Calculations on the etch step Cl2(g) → Cl (on a further Si) + Cl (on a further Si), with the surface's Si-Si parted (the first reaction of Cl2 near the Si-Si back bond of (*Si)SiF3; once the site has reacted with 2 F2) on F-terminated Si(100)-(2×1) (one F per dimer atom) (1.18 nm² cell) with RPBE//r2SCAN+rVV10 (remark: not checked against measurements) yield an E_ads = E(surface + reactant) − E(surface) − E(reactant) of 0.21 eV and a ΔE_rxn from isolated reactants to product of -2.40 eV.
With HSE06-D3(BJ)//r2SCAN+rVV10, we obtain for the etch step (*O)3SiF + CH2F2(g) → (*O)2SiF2 + *OCH2F (CH2F2 breaking the Si-O back bond) on amorphous SiO2 with a surface OH concentration of 4.1 × 10¹⁴ cm⁻² (at the Si that starts bonded to F at 1.58, O at 1.60, O at 1.61 and O at 1.63 Å, whose 1.63 Å bond breaks, 1.45 nm² cell) (remark: not checked against measurements; one patch of a glass that a learned potential made; one site of one small amorphous model; the reference surface relaxed to a lower form; the surface is metastable, as it has a lower form) an E_ads = E(surface + reactant) − E(surface) − E(reactant) of -0.36 eV, a ΔE_rxn from isolated reactants to product of -1.31 eV and a reaction energy ΔE at the best site identified (product minus isolated reactants) of -1.43 eV.